{"formula": "TiGeO4", "sg": "P21", "case": "2 + 2 superlattice", "xc": "DFT-r2SCAN", "mean distance from Ge to its 4 nearest neighbours [Å]": 1.746, "mean distance from Ti to its 4 nearest neighbours [Å]": 1.811}